Computed values

zinc (P6$_{3}$/mmc, #194)
functional: PBEsol
E$_{coh}$ per atom: 1.58 eV per atom
experiment: Zn (phase not stated): cohesive energy = 31.4 kcal/mol (latent heat of vaporization)